Calculated properties

Calculations on calcium impurity atoms dissolved in nickel monoaluminide (NiAl) (#221) (rich limits set by the pure elements or spontaneous vacancies, ignoring other compounds) with PBEsol on r2SCAN geometries (remark: the same calculation in r2SCAN missed its lab check; may not be converged with the cell's size; this route is in doubt) yield an equilibrium activation energy for diffusion by the Ni vacancy mechanism, relative to its most stable site (Ni-rich limit) of 6.25 eV and an activation energy for Ni-vacancy-mediated diffusion at equilibrium under Al-rich conditions, referenced to the most stable site of 2.90 eV.

Calculations on potassium impurity atoms dissolved in dinickel silicide (Ni2Si) (#62) (rich limits set by the pure elements or spontaneous vacancies, ignoring other compounds) with r²SCAN (remark: this method missed its lab check; this route is in doubt) yield an equilibrium activation energy for diffusion by the Ni vacancy mechanism, relative to its most stable site (Ni-rich limit) of 4.05 eV and an activation energy for Ni-vacancy-mediated diffusion at equilibrium under Si-rich conditions, referenced to the most stable site of 1.38 eV.